Simulation summary

## monoclinic HfO2 in No. 14, P_O, threefold O site, charge -1, P relaxed off the site, no free-carrier scattering, 1e20 defects/cm³, averaged over directions
r2SCAN + T-matrix and Boltzmann transport results
remark: this method missed its lab check on dopants that give free carriers; the host's anharmonic force constants fit less well than usual
κL (300 K, defect mass perturbation only): 12.9 W m-1 K-1

## hydroxylated (101) surface of α-cristobalite SiO2 with 4.9 single silanol groups nm⁻², etch step (*O)3SiF + HF(g) + HF(g) → (*O)2SiF2 + *OH + HF(g) (HF breaking the Si-O back bond, with a second HF as the proton's relay), 1.63 nm² cell
HSE06-D3(BJ)//r2SCAN+rVV10 results
remark: r2SCAN+rVV10 missed its lab check on barriers
activation energy Ea, referenced to the adsorbed state: 1.59 eV
energy of the TS referenced to the separated reactants: 0.37 eV
reverse activation barrier relative to the adsorbed products: 0.50 eV

## unsupported ultrathin film of rutile-phase TiO2 (P42/mnm) consisting of 6 cation planes parallel to (110), 2×1 cell, bare, doped with 1 La for Ti and 1 F for O per 38 Å² cell, dopants in the outermost cation layer
r2SCAN+rVV10 results
remark: not checked against measurements
shortest interatomic distance between La and F: 3.19 Å
avg. bond-vector change (far from dopants): 0.00 Å

## the reaction N2H4* → 2 NH2* on Mo(321) precovered with 1.2 C6H6 per nm², 1.67 nm² cell
optB88-vdW//rev-vdW-DF2 results
remark: the same calculation in rev-vdW-DF2 missed its lab check on clean surfaces' barriers; no saddle was found on the path
activation energy along the proposed path, from the adsorbed reactant: 0.06 eV
proposed-path peak energy vs. separately adsorbed products: 3.64 eV

## freestanding (100)-oriented film of rocksalt AlN (Fm-3m, 8 cation layers thick), 2×2 cell, with 3 H2O taken up on each face per 32 Å² cell
r2SCAN+rVV10 results
remark: not checked against measurements; it may have no barrier to the lower form; sensitive to the arrangement of H; only metastable; the k-mesh can miss a band edge
Eea relative to the bulk conduction-band edge (mean of both sides): -0.45 eV

## oxygen vacancy in amorphous mixed Sn–Zn oxide, metal ratio Sn:Zn = 2:1
HISS results
remark: a learned potential made the glass; leaves out levels buried in the valence band; some of its traps are shallow in r2SCAN, and may ionise in a larger cell
standard deviation over sites of the occupied Kohn-Sham defect level, charge 0: 0.56 eV

## amorphous SnO2, reaction Sn-O + HBr → Sn-Br + H-O of one molecule with one Sn-O bond, at one 2.06 Å bond picked as typical, with the attacked Sn bonded to 5 O, and the leaving O to 3 Sn at angles of 119° and 131° to the bond, before the molecule comes
r2SCAN+rVV10 results
remark: a learned potential made the glass
net Bader charge of the tin atom under attack: 2.54 e
AIM charge on the departing oxygen atom: -1.30 e

## amorphous In-Zn oxide (In:Zn = 2:1), O atom (neighbours Zn at 1.92 Å (which has 3 O), In at 2.06 Å (6 O), In at 2.09 Å (4 O); 2.63 Å from the defect) at an O vacancy (charge +2; the missing O was bonded to 3 In; nearest metals In at 2.4 Å, In at 2.5 Å, Zn at 2.8 Å, In at 3.2 Å and In at 3.4 Å)
HSE06 on r2SCAN geometries results
remark: such values missed their lab check; a learned potential made the glass; the sign means little, as η is near 1
¹⁷O NMR quadrupolar coupling parameter C_Q: 6.26 MHz
quadrupolar asymmetry: 0.96

## rhombohedral LaAlO3 in No. 167, (Ca_La + Mg_Al) complex, charge 0
DFT (r2SCAN) results
remark: such values missed their lab check
O 1s BE shift vs. defect-free bulk in the initial-state approximation (single atom 4.1 Å from the defect centre, higher-valued of 2 environments at this distance): 0.10 eV
initial-state ΔBE(O 1s) vs. defect-free crystal (single atom at r = 4.3 Å from defect center): 0.29 eV
initial-state ΔBE(O 1s) vs. defect-free crystal (single atom at r = 5.0 Å from defect center): 0.35 eV

## Zr substituting for Ni at the Σ5 (210)[001] symmetric tilt grain boundary in CsCl-type NiAl, one Zr atom per 0.37 nm² of boundary, pulled along its normal at 0 K with the lateral lattice held, 88-site bicrystal 5.7 Å across at its narrowest with boundaries 14 Å apart
RPBE results
remark: not checked against measurements
last normal stress before it first gives way: 8.1 GPa

## amorphous In-Ga-Zn oxide (In:Ga:Zn = 3:1:1), O atom (bonded to 1 In and 2 Ga; to 2 In and 2 Ga without the defect; 3.00 Å from the defect) at interstitial H (charge -1; as H on metal; nearest metals Zn at 1.6 Å, Ga at 1.8 Å, In at 3.1 Å, In at 3.3 Å and In at 3.3 Å)
DFT (r2SCAN) results
remark: such values missed their lab check; a learned potential made the glass; usually not the lowest form at this charge
¹⁷O NMR quadrupolar coupling parameter C_Q: 5.55 MHz
quadrupolar asymmetry: 0.26

## one Ti adatom at the triangular-microfaceted B step of the Au(111) surface
transition-state theory on RPBE with r2SCAN+rVV10's prefactor results
remark: the same calculation in r2SCAN+rVV10 missed its lab check on barriers; the adatom is metastable, as it's lower once it enters or rearranges the surface
rate constant k(25 °C) per path for terrace hops: 2.7e+10 s⁻¹
rate constant k(100 °C) per path for terrace hops: 7e+10 s⁻¹